DFT results

Pd(111) on MgTiO3(0001) (ilmenite structure) by r2SCAN+rVV10 => interfacial distance 2.16 Å
Sc3CoC4 on CdTe(001) by r2SCAN with HSE06 band edges (remark: this method failed its lab check) => Schottky barrier height for electrons 0.20 eV, Schottky barrier height for holes 1.04 eV
HfO2 covered by crystalline Ti3Ag, interfacial oxygen 2 nm⁻² by r2SCAN (remark: a learned potential made the glass) => Φm,vac (separated metal slab) 3.982 eV, unrelaxed Wad 3.976 J/m2
YB2/InP (110) interface by r2SCAN with HSE06 band edges (remark: this method failed its lab check) => Schottky barrier height for electrons 0.25 eV, Schottky barrier height for holes 1.09 eV